Formula; Space group; Functional; Result
LaY₂Pt; Pnma, no. 62; r²SCAN; magnetic moment 0.20 μB per atom
Cs₂LiPa₂Se₆; C2/m, no. 12; r2SCAN+rVV10; "average QTAIM charge of Cs 0.80 e; average QTAIM charge of Li 0.91 e; average QTAIM charge of Pa 2.15 e; average QTAIM charge of Se -1.14 e"
Ca₂AgAuP₂; P-6m2, no. 187; r²SCAN; "per-atom electron population of the occupied Ag(4d) states 9.8; mean energy of the filled silver 4d states measured from the Fermi level -6.03 eV; per-atom electron population of the occupied Au(5d) states 9.6; mean energy of the filled gold 5d states measured from the Fermi level -5.86 eV; per-atom electron population of the occupied P(3p) states 4.6; mean energy of the filled phosphorus 3p states measured from the Fermi level -3.64 eV"
PbPuF₆; R-3m, no. 166; r2SCAN+U; volume per atom 24.5 Å3/atom